Calculated properties

Zn₇S₃Te₃Se in Cm was studied in r2SCAN meta-GGA, where its direction-averaged hole mass mh (harmonic mean) equals 0.317 mₑ and its E_mix (ref. Zn₇S₃Te₄ and Zn₇S₃Se₄, both Imm2) equals 4.117 meV atom⁻¹.
Rb₂ZrCl₄Br₂ in I4/m was studied in DFT (PBEsol) (remark: doubtful), where its direction-averaged hole mass mh (harmonic mean) equals 1.909 mₑ.
Ag₂Cr₂SiS₆ in C2/m was studied in MS1 (remark: not the ground state), where its direction-averaged hole mass mh (harmonic mean) equals 1.041 mₑ and its highest spin magnetic moment among all atomic sites equals 2.913 Bohr magnetons.
Within rev-vdW-DF2, a 2D sheet of plumbous oxide (PbO) in Pnma (1-layer-thick film) (remark: doubtful) is found to have a direction-averaged hole mass mh (harmonic mean) of 0.536 mₑ.
Within rev-vdW-DF2, a 2D sheet of WMoS₂Se₂ in Pmc2₁ (1-layer-thick film) is found to have a direction-averaged hole mass mh (harmonic mean) of 0.530 mₑ.
Within DFT (PBEsol), RbPt2Se2S in C2/m is found to have a direction-averaged hole mass mh (harmonic mean) of 0.845 mₑ and an E_mix (ref. RbPt₂Se₃ and RbPt₂S₃, both R3̄m) of 1.464 meV atom⁻¹.
Al4PAsSb2 in P3m1 was studied in DFT (PBEsol), where its direction-averaged hole mass mh (harmonic mean) equals 0.262 mₑ, its modulus of rigidity (Hill average) equals 32.71 GPa, its E_VRH equals 83.72 GPa, its c11 equals 110.8 GPa and its c12 equals 42.34 GPa.
Cs₃TaO₄ in I4̄2m was studied in r2SCAN meta-GGA, where its direction-averaged hole mass mh (harmonic mean) equals 2.621 mₑ.
Within HSE06 hybrid DFT, HMgOF in Pmn2₁ (remark: doubtful) is found to have a direction-averaged hole mass mh (harmonic mean) of 1.653 mₑ.
Within vdW-DF-C09, a 2D sheet of indium(II) sulfide (InS) is found to have a direction-averaged hole mass mh (harmonic mean) of 4.359 mₑ.
ScZrTaO₆ in P4₂nm was studied in r²SCAN+D3(BJ), where its direction-averaged hole mass mh (harmonic mean) equals 2.014 mₑ.
Within DFT (PBEsol), LiSrBi in P4/nmm is found to have a direction-averaged hole mass mh (harmonic mean) of 0.151 mₑ, a modulus of rigidity (Hill average) of 22.46 GPa, an E_VRH of 54.61 GPa, a c11 of 69.51 GPa and a c12 of 12.30 GPa.
Within r²SCAN+D3(BJ), a 2D sheet of Bi₂SSeI₂ in Pm (3-layer) is found to have a direction-averaged hole mass mh (harmonic mean) of 1.273 mₑ.
BaZnTiSe₄ in P4/nbm was studied in DFT (PBEsol), where its direction-averaged hole mass mh (harmonic mean) equals 0.703 mₑ, its modulus of rigidity (Hill average) equals 16.50 GPa, its E_VRH equals 41.91 GPa, its c11 equals 53.42 GPa and its c12 equals 16.63 GPa.
WSSe in Pnnm was studied in mTASK, where its direction-averaged hole mass mh (harmonic mean) equals 0.722 mₑ.
Within PBEsol+D3(BJ), magnesium boronitride (Mg₃BN₃) in P6₃/m is found to have a direction-averaged hole mass mh (harmonic mean) of 1.941 mₑ.
Mg₆S₄TeSe in P1 was studied in DFT (PBEsol), where its direction-averaged hole mass mh (harmonic mean) equals 0.628 mₑ and its E_mix (ref. Mg₃S₂Se and Mg₃S₂Te, both Cm) equals 0.097 meV atom⁻¹.
Within r2SCAN meta-GGA, Mg₃ZnS₃Te in Pmm2 is found to have a direction-averaged hole mass mh (harmonic mean) of 0.616 mₑ.
Li₃Hg₂In₃Se₃S₅ in P1 was studied in r2SCAN meta-GGA, where its direction-averaged hole mass mh (harmonic mean) equals 0.515 mₑ, its modulus of rigidity (Hill average) equals 15.86 GPa, its E_VRH equals 42.20 GPa, its E_mix (ref. Li₃Hg₂In₃Se₈ and Li₃Hg₂In₃S₈, both P4̄) equals 6.385 meV atom⁻¹, its VRH Poisson's ratio equals 0.330 and its isotropic aggregate VP equals 3.588 km s⁻¹.
Within r2SCAN meta-GGA, InGaSe₂Te₂ in P1 (remark: doubtful) is found to have a direction-averaged hole mass mh (harmonic mean) of 0.398 mₑ.
RbHgF₂Br in P2₁/m was studied in SCAN+rVV10 (remark: doubtful), where its direction-averaged hole mass mh (harmonic mean) equals 5.809 mₑ.
Within mBJ, Li₄LaSb₃O₈ in I4mm is found to have a direction-averaged hole mass mh (harmonic mean) of 0.340 mₑ.
Within DFT-LDA, CsRbNb₂N₄ in F4̄3m (remark: doubtful) is found to have a direction-averaged hole mass mh (harmonic mean) of 0.470 mₑ.
Within DFT (PBEsol), Na₄MgSiGeSe₆ in P1 is found to have a direction-averaged hole mass mh (harmonic mean) of 1.008 mₑ and an E_mix (ref. Na₄MgSi₂Se₆ and Na₄MgGe₂Se₆, both C2) of -1.496 meV atom⁻¹.
Within SG4, ThZr2O6 in C2/m (remark: doubtful) is found to have a direction-averaged hole mass mh (harmonic mean) of 1.231 mₑ.
Within optB88-vdW, Cs₄Pb₂Cl₄IBr₃ in Amm2 is found to have a direction-averaged hole mass mh (harmonic mean) of 0.405 mₑ and an E_mix (ref. Cs₂PbCl₂Br₂ and Cs₂PbCl₂I₂, both I4/mmm) of 2.649 meV atom⁻¹.
Within PBEsol+D3(BJ), Bi4STeSe4 in Cm is found to have a direction-averaged hole mass mh (harmonic mean) of 0.373 mₑ.
Within r²SCAN+D3(BJ), titanium(II) chloride (TiCl₂) in Cm (remark: doubtful) is found to have a direction-averaged hole mass mh (harmonic mean) of 0.893 mₑ.
Within TASK, CsCdInP₂ in C2/m is found to have a direction-averaged hole mass mh (harmonic mean) of 0.838 mₑ.
KBiSSe in R3m was studied in rMS-RPBEl (remark: doubtful), where its direction-averaged hole mass mh (harmonic mean) equals 1.701 mₑ.
K₂Cd₂F₂BrCl₃ in Pm was studied in DFT (PBEsol) (remark: doubtful), where its direction-averaged hole mass mh (harmonic mean) equals 1.248 mₑ.
Pd₃NiS₄ in P4₂/m was studied in r2SCAN meta-GGA (remark: doubtful: the gap is so narrow that the bands may be inverted), where its direction-averaged hole mass mh (harmonic mean) equals 0.788 mₑ.